{"compound": "YCu", "space_group": "Cmcm", "method": "r²SCAN", "nearest neighbours (Cu–Cu) [Å]": 2.66, "nearest neighbours (Y–Cu) [Å]": 2.85}
{"compound": "monoclinic InSeS", "space_group": "P21/c", "method": "r2SCAN+rVV10", "mean Bader charge (In) [e]": 1.30, "mean Bader charge (Se) [e]": -0.38, "mean Bader charge (S) [e]": -0.92}
{"compound": "tetragonal Al4Au3Ca2Ge", "space_group": "P-4m2", "method": "r²SCAN", "interband ε2 (3 eV)": 11, "interband ε2 (5 eV)": 5.1}
{"compound": "SrGdCuSe3", "space_group": "Pnma", "method": "HSE06", "calculated band gap [eV]": 1.9}
{"compound": "monoclinic La2BaGe2S8", "space_group": "Cc", "method": "r2SCAN+rVV10 shifted to the HSE06 gap", "refractive index at 589 nm (along b)": 2.40, "refractive index at 589 nm (nearly perpendicular to the bc plane)": 2.41, "refractive index at 589 nm (at 7° from c)": 2.45}
{"compound": "RbPaOS2", "space_group": "P21/m", "method": "r2SCAN+rVV10", "energy of formation [eV/atom]": -2.3}
{"compound": "cubic InPtBa2O6", "space_group": "Fm-3m", "method": "r²SCAN", "plasma frequency [eV]": 1.49, "rms Fermi velocity [×10⁵ m/s]": 1.56, "resistivity times mean free path [×10⁻¹⁶ Ω m²]": 36.1, "spin polarisation of current [%]": -100}
{"compound": "hexagonal NbTl3F8", "space_group": "P63mc", "method": "r²SCAN", "volume [Å³/atom]": 17}
{"compound": "hexagonal AlNa3K6Sb4", "space_group": "P63/mmc", "method": "r2SCAN+rVV10", "elastic constant (C11) [GPa]": 38.1, "elastic constant (C12) [GPa]": 11.9, "elastic constant (C13) [GPa]": 10.4, "elastic constant (C33) [GPa]": 38.5, "elastic constant (C44) [GPa]": 10.6}
{"compound": "CaAcAsH2", "space_group": "Cmcm", "method": "r²SCAN", "mean electron mass [m_e]": 0.35}
{"compound": "Nb6InSn", "space_group": "Amm2", "method": "r²SCAN", "states at the Fermi level [per eV per atom]": 0.72}
{"compound": "CoRh2", "space_group": "Cm", "method": "r²SCAN", "nearest neighbours (Co–Rh) [Å]": 2.54, "nearest neighbours (Rh–Rh) [Å]": 2.59}
{"compound": "orthorhombic In3Zr5", "space_group": "Cmmm", "method": "r²SCAN", "nearest neighbours (Zr–In) [Å]": 3.10, "nearest neighbours (Zr–Zr) [Å]": 3.10}
{"compound": "orthorhombic BiLaSrBaO6", "space_group": "P222", "method": "r²SCAN", "electron density of states mass [m_e]": 0.56, "effective density of conduction states at 300 K [per cm³]": 1e+19, "distance to the next conduction band [eV]": 0.08, "hole mass [m_e]": 5.0, "hole density of states mass [m_e]": 6.9, "effective density of valence states at 300 K [per cm³]": 4.5e+20}
{"compound": "monoclinic K2Ru(SO4)2·6H2O", "space_group": "P21/c", "method": "r²SCAN", "gap slope with pressure [meV/GPa]": 56.9, "calculated gap slope with log volume [eV]": -1.66, "calculated least direct gap slope with log volume [eV]": -1.46, "hydrostatic bulk modulus [GPa]": 29.2}
{"compound": "cubic In2PdIr", "space_group": "Fm-3m", "method": "r²SCAN", "mean Bader charge (Ir) [e]": -1.13, "mean Bader charge (Pd) [e]": -0.45, "mean Bader charge (In) [e]": 0.79}